DFT results

With DFT-PBE, we obtain for AlBP2 (P3m1) (biaxial ε∥ = +1%, (11-20) plane) a mean electron mass of 0.29 m_e.
With MS2, we obtain for KO3Cl phase II (R3m) a mean electron mass of 1.06 m_e.
With DFT-PBEsol, we obtain for AlLiGeO4 (I-4) a mean electron mass of 0.46 m_e.
With PBE+D3, we obtain for fluorite calcium fluoride (+2% equibiaxial strain in (111), other strain components zero) a mean electron mass of 0.55 m_e.
Calculations on rock salt calcium telluride (Fm-3m) (at 1 GPa) with DFT-PBE yield a mean electron mass of 0.33 m_e.
With DFT-PBEsol, we obtain for perovskite potassium magnesium fluoride a mean electron mass of 0.51 m_e.
Calculations on zinc-blende GaP (F-43m) with DFT-r2SCAN yield a mean electron mass of 0.32 m_e. In experiments on it, the electron mass is 0.25 m_e (n-type, cyclotron mass, B along [100], pulsed-field cyclotron resonance).
With DFT-PBE, we obtain for akimotoite (magnesium metasilicate) (R-3) (at 9 GPa) a mean electron mass of 0.40 m_e.